Calculated properties

Cu3LiNaKP2 in R3m, #160
functional: vdW-DF-cx
ΔHf: -0.33 eV/atom

Au8Ag in I4/mmm
functional: EAM (force field)
elastic stiffness coefficient c44: 44.56 GPa
Poisson's ratio from the Hill-averaged bulk and shear moduli: 0.413
isotropic aggregate VP: 3.296 km/s
shear sound speed (polycrystalline): 1.266 km/s
θD from elastic constants: 166.5 K

In2Ni5Sc in I4/mmm, #139, fixed ScPd5In2 cell
functional: DFT-r2SCAN
DOS within ~0.2 eV of EF: 0.689 states/eV per atom

PbBPO5 in P3121, -1.2% biaxial strain in the (10-10) plane
functional: B3PW91
strong-absorption onset (α = 10 μm⁻¹): 6.783 eV
spectral reflectance at 589 nm: 8.189 %
real refractive index (589 nm): 1.802
extinction coefficient κ (λ = 589 nm): 0.000
real refractive index (193 nm): 2.219
extinction coefficient κ (λ = 193 nm): 0.000

ordered Nb0.5Ta0.5VC2 in C2/m, #12
functional: DFT-r2SCAN
average of the 6 shortest interatomic distances from the Nb site: 2.206 Å

ordered Cd0.6Hg0.4S0.6Te0.4 in I-4m2, #119, uniaxially strained by -1.2% along [001]
functional: DFT-HSE06
volume per atom: 29.3 A^3/atom

AlTiB4 in P6/mmm, #191, ε_biax = +1.5% in the (11-20) plane
functional: rMS-RPBEl
DOS within ~0.4 eV of EF: 0.206 states/eV per atom

V2CdO6 in Amm2, #38, fixed ZnV2O6 cell
functional: B3PW91
theoretical bandgap: 3.65 eV

ScNi4Cu in F-43m
functional: DFT-PBEsol
ΔHf: -0.31 eV/atom

Co3Fe3Mn in Fmm2, #42, uniaxially strained by +1.2% along [010]
functional: DFT-HSE06
theoretical bandgap: 0.00 eV

SnFe3U2 in P63/mmc, #194
functional: DFT-r2SCAN
remark: doubtful: it includes the strain energy of another functional's geometry
ΔHf: 0.05 eV/atom

ordered Y2In0.5Ga0.5N in P-6m2, #187
functional: DFT-HSE06
volume per atom: 20.4 A^3/atom

Cd2V3O8 in C2/m
functional: TPSS
remark: doubtful: it includes the strain energy of another functional's geometry
ΔHf: -1.98 eV/atom

Sn3TaTe8 in P-3m1, #164
functional: HSE06+D3(BJ)
theoretical bandgap: 0.00 eV

GaAl3P2As2 in C2
functional: SevenNet-l3i5 (machine-learned potential)
ΔHf: -0.53 eV/atom

ordered Co2VSi1.5Ge0.5 in Amm2, #38
functional: DFT-r2SCAN
magnetic moment per atom: 0.54 μB/atom